First-principles data

crystal & symmetry & method & result \\
\hline
Nd2BC & C2/m & r2SCAN+rVV10 & elastic constant (C44) 36.2 GPa; elastic constant (C55) 22.3 GPa; elastic constant (C66) 9.2 GPa; elastic constant (C15) -4.1 GPa; elastic constant (C25) -0.8 GPa; elastic constant (C35) 8.6 GPa \\
Ni$_{8}$AlGe$_{2}$ (nickel aluminum germanide) & No. 71 & r2SCAN & nearest neighbours (Ni–Ge) 2.36 Å; nearest neighbours (Ni–Al) 2.47 Å; nearest neighbours (Ni–Ni) 2.47 Å \\
La$_{6}$AsP$_{2}$Se$_{3}$ & No. 12 & r2SCAN+rVV10 & elastic constant (C11) 168 GPa; elastic constant (C12) 26.1 GPa; elastic constant (C13) 31.0 GPa; elastic constant (C22) 131 GPa; elastic constant (C23) 71.5 GPa; elastic constant (C33) 124 GPa \\
Y2RuPtC & P4/mmm & r2SCAN & electrons per atom (filled shells, C 2p) 3.2; band centre from the Fermi level (filled shells, C 2p) -3.54 eV \\